DFT results

MACE-MPA-0 (machine-learned potential) gives orthorhombic Ta₅Nb₃Pt₂ [No. 38] an E_form of -0.24 eV atom⁻¹.

r2SCAN meta-GGA predicts that tetragonal Cs₂YbCl₄ [No. 139] (remark: without LO-TO splitting) has a highest-frequency Γ mode without LO–TO splitting of 247 cm^-1.

r2SCAN meta-GGA gives tetragonal Sr₃Y₂O₆ [No. 139] a lowest ω_opt(Γ) (< 0 if imaginary) of -94.30 cm^-1, an average ε_∞ of 3.620, a n_∞ (orientational average) of 1.903 and a linear birefringence (e-ray index minus o-ray index) of 0.034.

r2SCAN meta-GGA predicts that triclinic Ba₄Ca₄Ga₃Sn [No. 1] has a V/N of 37.0 Å³/atom.

optB88-vdW gives cubic MnFe₅ [No. 216] (at 5 GPa) a V/N of 11.7 Å³/atom.

WC predicts that CaAgIn2 [R3m] has a density of states N(E) averaged over approximately E_F ± 0.2 eV of 0.392 states/eV per atom and an average Fermi velocity of 7.496 10⁵ m/s.

PET-OMAD-S (machine-learned potential) gives rhombohedral In₃O₂ [No. 166] (remark: without LO-TO splitting) a highest-frequency Γ mode without LO–TO splitting of 351 cm^-1.

r2SCAN meta-GGA predicts that orthorhombic TaTiSi [No. 63] has a ρ of 9.014 g/cm^3, an avg. NN distance r_NN of 2.568 angstrom, a cell parameter a of 3.854 angstrom, a lattice constant b of 9.179 angstrom, a unit-cell parameter c of 5.351 angstrom and an average distance from the Ti site to its 6 nearest neighbors of 2.595 angstrom.

r2SCAN+SOC predicts that tetragonal BeZn₂HgTe₄ [No. 111] has a hole effective mass (harmonic mean over directions) of 0.182 m0.

r2SCAN+SOC predicts that trigonal TlMgScCl₆ [No. 149] has an E_form of -2.07 eV atom⁻¹.

PET-MAD-S 1.6 (machine-learned potential) predicts that tetragonal Ti₅Pt₃ [No. 115] (remark: without LO-TO splitting) has a highest-frequency Γ mode without LO–TO splitting of 316 cm^-1.

DFT-LDA gives rhombohedral AlB₄P₃As₂ [No. 160] (at 1.5 GPa) a V/N of 13.6 Å³/atom.

r2SCAN meta-GGA gives trigonal CaBi₂O₆ [No. 162] a static dielectric constant ε_0 of 11.2.

N12 predicts that tetragonal Na₂HgSnSe₄ [No. 82] (remark: doubtful) has an average ε_∞ of 5.887 and a n_∞ (orientational average) of 2.426.

PET-OMat-S (machine-learned potential) gives MnP-type PdSi [No. 62] (-3.6% uniaxial strain along [001]) (remark: without LO-TO splitting) a highest-frequency Γ mode without LO–TO splitting of 374 cm^-1.

HSE06 hybrid DFT gives tetragonal La₃AuGa₂ [No. 123] (-2.25% biaxial strain in the (001) plane) (remark: without LO-TO splitting) a highest-frequency Γ mode without LO–TO splitting of 135 cm^-1.